Task: estimate the SevenNet-0 (machine-learned potential) result for thallium(I) nitrate in R3m, no. 160.
Answer: modulus of rigidity (Hill average) 4.53 GPa, Young's modulus (Voigt–Reuss–Hill average) 12.40 GPa, elastic stiffness c11 35.02 GPa, elastic stiffness c12 21.64 GPa, elastic stiffness c13 11.64 GPa and elastic stiffness c33 12.53 GPa

Q: What does DFT-HSE06 give for SrCaAg2Au2Si4 in C222, no. 21 (remark: without LO-TO splitting)?
A: The highest Γ-point phonon frequency is 433 1/cm.

Task: estimate the DFT-PBEsol result for Zr2Pt2GeC in R3m, no. 160.
Answer: reciprocal of the direction-averaged inverse hole effective mass 0.272 m_0

Q: What does DFT-r2SCAN give for Ga4BP4Sb in R3m (at 9 GPa)?
A: The lattice parameter a is 3.701 Å, the unit cell dimension c is 46.37 Å, the density is 4.849 g/cm3, the mean nearest-neighbour distance is 2.253 Å, the shortest bond length from Ga to its first coordination sphere is 2.252 Å and the maximum distance from Ga to its first-shell neighbors is 2.457 Å.

Task: estimate the r2SCAN-L result for the calcium silver copper silicide CaAgCuSi2 in I-4m2, no. 119 (at 3 GPa).
Answer: mean atomic volume 17 Å3/atom

Q: What does r2SCAN+D3(BJ)-ATM give for NaRbBi2O4 in C2?
A: The average electronic part of the relative permittivity is 3.686 and the n_avg (long-wavelength limit, mean over directions) is 1.920.

Q: What does MGGAC give for CaCdSn3O8 in Cm?
A: The calculated minimum direct band gap is 3.067 eV.

Task: estimate the rev-vdW-DF2 result for Mo2S3Te in Pm, no. 6.
Answer: mean atomic volume 20 Å3/atom

Q: What does DFT-HSE06 give for MoAlSi in Fdd2?
A: The E_form is -0.4 eV/atom.

Task: estimate the DFT-HSE06 result for Zr3Mo2 in R-3m.
Answer: E_form 0.0 eV/atom

Task: estimate the DFT-PBEsol result for intermetallic HfPtCuIn in F-43m, no. 216.
Answer: E_form -0.6 eV/atom

Task: estimate the DFT-r2SCAN result for Sr2Pd3In in R-3m (on the lattice of Ca2Pd3In).
Answer: calculated band gap Eg 0.0 eV

Task: estimate the DFT (LDA) result for the copper scandium zirconium oxide CuSc2ZrO in P4/mmm, no. 123.
Answer: incompressibility 138 GPa

Task: estimate the DFT-PBEsol result for the yttrium scandium indium nitride YSc2In2N5 in R-3m, no. 166.
Answer: electron band mass 0.57 m_0

Task: estimate the sX-LDA result for C2BiSbO6 in R3m, no. 160.
Answer: mean atomic volume 12 Å3/atom

Q: What does HISS give for the gallium aluminum arsenide Ga2Al3As5 in I-4m2, no. 119?
A: The calculated minimum direct band gap is 2.352 eV.